First-principles data

Formula	Symmetry	System	Functional	Remark	Result	experimental value
K$_{6}$Na$_{6}$BiSb$_{3}$	Cm	-	PET-OMat-S (machine-learned potential)	-	bulk modulus 14 GPa	-
Co$_{2}$Pt$_{2}$Cu	Imm2	(010) surface, 5.4 Å thick layer	HISS	-	net magnetic moment 0.96 μB/atom	-
Ba$_{2}$Pd$_{3}$In	R$\bar{3}$m	Va$_{In}^{×}$ defect, cell size N$_{atoms}$ = 24	DFT (r2SCAN)	-	density of states within about 0.4 eV of the Fermi level 0.470 states/eV per atom	-
Ba$_{2}$LaSbO$_{6}$	C2/m	Bi$_{Sb}$ defect, 1 out of 4	DFT (r2SCAN)	-	lattice constant a 10.60 Å; lattice constant b 6.122 Å; lattice constant c 6.183 Å; mean distance from the doped site to its 6 nearest neighbours 2.094 Å; change in volume per atom 1.366 %	-
Ba$_{3}$RaTe$_{4}$	Pm$\bar{3}$m	-	hybrid DFT (HSE06)	-	calculated band gap 2.38 eV	-
CaBe2Ge2-type TbIr₂Si₂	-	-	hybrid DFT (HSE06)	-	density of states within about 0.2 eV of the Fermi level 0.380 states/eV per atom; spin polarisation near the Fermi level 0.66 %; largest spin moment on one atom 6.086 μB	TbIr2Si2 (I, I4/mmm): ordered moment = 8.1 μB (for Tb)
Ti$_{2}$Pt	I4/mmm	(100) surface, 6.3 Å thick layer	DFT (r2SCAN)	-	density of states within about 0.2 eV of the Fermi level 0.936 states/eV per atom	-
CuMoO$_{4}$-III	P$\bar{1}$	Al$_{Cu}$ defect, 1 out of 4	r2SCAN+D3(BJ)-ATM	not the ground state	net spin moment of the cell 2 μB; largest spin moment on one atom 0.557 μB	-
ordered GaAs$_{0.25}$Sb$_{0.75}$	Cm	Va$_{Ga}^{×}$ defect (site 1 of 6), 32-atom supercell, referenced to the pure elements	DFT-PBEsol	-	formation energy 2.04 eV	-
BaLa$_{2}$Co	R3m	-	hybrid DFT (HSE06)	-	density of states within about 0.4 eV of the Fermi level 0.834 states/eV per atom	-
K2NiF4-type Ca$_{2}$SiO$_{4}$	I4/mmm	Y$_{Ca}$ defect, 1 out of 10	hybrid DFT (HSE06)	-	calculated widest gap near the Fermi level 5.511 eV; calculated gap between filled and empty levels 0.000 eV	-
alpha-PbO2-type TiO$_{2}$	-	Co$_{Ti}$ defect, 12.5% Co substitution	r2SCAN+rVV10	doubtful: the run may have ended in a false, metastable or unconverged electronic or spin state	net spin moment of the cell 5 μB; largest spin moment on one atom 3.157 μB	-
NiP$_{2}$	Pnnm	-	BEEF-vdW	-	density of states within about 0.4 eV of the Fermi level 0.268 states/eV per atom	-
KPrTe$_{2}$	R$\bar{3}$m	-	PBEsol+U	-	net magnetic moment 0.50 μB/atom	-
IrCo$_{2}$Ni$_{2}$Al$_{5}$	P4mm	Co$_{Ir}^{×}$ defect, 40-atom supercell, referenced to the pure elements	PET-OMat-S (machine-learned potential)	-	formation energy 0.72 eV	-
SnGe4Se2Te3	R3m	(11-20) surface, 6.2 Å film	MACE-MPA-0 (machine-learned potential)	doubtful: the cell's symmetry or starting geometry may have kept it from a lower structure	surface energy 0.30 J/m2	-